Computed values

Within MACE-MPA-0 (machine-learned potential), a two-dimensional (2D) nanosheet of P (phosphorus) (remark: doubtful: it relaxed to a cell whose proportions differ from the given one's by over 8%) is found to have a mean in-plane Young's modulus of the sheet of 55.12 N/m. Within GFN1-xTB (tight binding), a two-dimensional (2D) nanosheet of Zr3SnS8 is found to have a mean in-plane Young's modulus of the sheet of 49.66 N/m. Within PBEsol, a two-dimensional (2D) nanosheet of BAs (boron arsenide) is found to have a mean in-plane Young's modulus of the sheet of 118.2 N/m. A sheet of SnO2 was studied in PBE, where its mean in-plane Young's modulus of the sheet equals 116.3 N/m. Within PBE, a two-dimensional (2D) nanosheet of MoTe2 (molybdenum ditelluride) is found to have a mean in-plane Young's modulus of the sheet of 78.54 N/m. A two-dimensional (2D) nanosheet of ScSbSeTe2 was studied in SevenNet-0 (machine-learned potential), where its mean in-plane Young's modulus of the sheet equals 49.34 N/m. A two-dimensional (2D) nanosheet of WSeTe was studied in LDA, where its mean in-plane Young's modulus of the sheet equals 111.9 N/m. A two-dimensional (2D) nanosheet of WTe2 (tungsten ditelluride) was studied in PBE (remark: doubtful: differences from other cells or methods may come from unequal k-meshes, smearings or other settings), where its mean in-plane Young's modulus of the sheet equals 82.97 N/m. A two-dimensional (2D) nanosheet of GaSe (gallium selenide) was studied in r2SCAN, where its mean in-plane Young's modulus of the sheet equals 77.51 N/m. Within PET-OMat-S (machine-learned potential), a sheet of HfSSe is found to have a mean in-plane Young's modulus of the sheet of 68.29 N/m. A two-dimensional (2D) nanosheet of In2TeSe was studied in LDA, where its mean in-plane Young's modulus of the sheet equals 49.58 N/m. A two-dimensional (2D) nanosheet of SnHgSeTe was studied in PET-OMAD-S (machine-learned potential) (remark: doubtful: it relaxed to a cell whose proportions differ from the given one's by over 8%), where its mean in-plane Young's modulus of the sheet equals 17.16 N/m. A two-dimensional (2D) nanosheet of InGaSSe was studied in PET-OMAD-S (machine-learned potential), where its mean in-plane Young's modulus of the sheet equals 58.44 N/m. A two-dimensional (2D) nanosheet of B3P2N was studied in PBEsol, where its mean in-plane Young's modulus of the sheet equals 163.7 N/m. Within PET-OMat-S (machine-learned potential), a sheet of WSe2 is found to have a mean in-plane Young's modulus of the sheet of 105.5 N/m. A two-dimensional (2D) nanosheet of WMoS3Se was studied in PBE, where its mean in-plane Young's modulus of the sheet equals 125.3 N/m.